compound; space group; system; method; remark; result
rhombohedral Na2TlBiI6; R3, No. 146; neutral I-site vacancy (site 2 of 2), 30-atom cell, from the pure elements; r2SCAN+D3(BJ); doubtful: it includes the strain energy of another functional's geometry; E_form 2.23 eV
tetragonal TiTaSn; I4/mmm, No. 139; (001) surface, 21.9 Å film; DFT (PBEsol); -; DOS within ~0.2 eV of EF 0.604 states/eV per atom
Zr6PS9Te2; -; 2D sheet, close pair; hybrid DFT (HSE06); -; CBM depth below vacuum 4.82 eV
orthorhombic Ca2Zn7Cu5Ge4; Fmm2, No. 42; -; hybrid DFT (HSE06); -; "DOS within ~0.4 eV of EF 0.241 states/eV per atom; energy relative to the composition-weighted average of CaCu6Ge2 and CaZn6Ge2 in their P4/mmm forms -37.99 meV/atom"
SnPtO4; -; neutral Sn-site vacancy in a sheet, 36-atom cell; r2SCAN+D3(BJ)-ATM; -; VBM depth below vacuum 7.69 eV
tetragonal Ca2ScPt7P3; I-4m2, No. 119; neutral interstitial Ne atom, 26-atom cell; DFT (PBEsol); -; DOS within ~0.4 eV of EF 0.346 states/eV per atom
CrRu2Zn; P4/mmm; -; PBEsol+DMFT; -; "largest long-lived d-shell local moment in the paramagnetic state 0.586 Bohr magnetons; maximum equal-time d-shell moment 2.043 Bohr magnetons"
trigonal Ga6Al2AsSb7; P3m1, No. 156; neutral Ga-site vacancy (site 2 of 6), 48-atom cell, from the pure elements; r2SCAN+D3(BJ); doubtful: it includes the strain energy of another functional's geometry; E_form 2.67 eV
orthorhombic MgIrZn; Imma, No. 74; Au-on-Ir substitution, 8.33% Au; DFT (PBEsol); -; DOS within ~0.4 eV of EF 0.500 states/eV per atom
monoclinic In2GaP2As; Cm, No. 8; neutral P-site vacancy (site 1 of 4), 36-atom cell; RS-DDH; doubtful; "computed maximum bandgap in the neighbourhood of the Fermi energy 0.460 eV; total magnetic moment per cell 1 Bohr magnetons"
Ca3Mg4Y2; P-3m1; (11-20) surface, 11.0 Å film; MS-B86bl; doubtful: it includes the strain energy of another functional's geometry; E_surf 0.70 J/m^2
Co3Ag2Al; C2/m; -; DFT (PBEsol); -; "DOS within ~0.2 eV of EF 0.867 states/eV per atom; DOS spin polarization near EF -58.67 %; max. atomic spin moment ms 1.696 Bohr magnetons"